Calculated properties

When an I atom (bonded to Hf; one of 4 alike) of intact adsorbed HfI4 on α-quartz SiO₂(0001) surface at a geminal hydroxyl coverage of 9.7 nm⁻² (adsorption density 0.70 nm⁻²) is calculated with r2SCAN on r2SCAN+rVV10 geometries, the net Bader charge of the iodine atom in the ground state is -0.49 e, the Bader atomic charge q(I) in the core-hole final state, hole charge counted is 0.14 e, the Bader electron gain ΔN of the adsorbate in response to core ionization (overestimates the transferred charge) is 0.09 and the highest minus lowest initial-state I 3d5/2 core-level shift (CLS) among like atoms is 0.44 eV.

We ran r2SCAN on r2SCAN+rVV10 geometries on an I atom (in HfI3; bonded to Hf; accepting an H bond from N; one of 3 alike) of the adsorbed product of the step N-H* + HfI4 → N-HfI3* + HI on β-Si3N4(0001) with 6.0 NH2 and 6.0 NH per nm² (coverage 0.67 per nm²) (remark: the product may have lower forms) and found that its net Bader charge of the iodine atom in the ground state is -0.62 e, its Bader atomic charge q(I) in the core-hole final state, hole charge counted is 0.08 e, its Bader electron gain ΔN of the adsorbate in response to core ionization (overestimates the transferred charge) is 0.22 and its highest minus lowest initial-state I 3d5/2 core-level shift (CLS) among like atoms is 0.53 eV.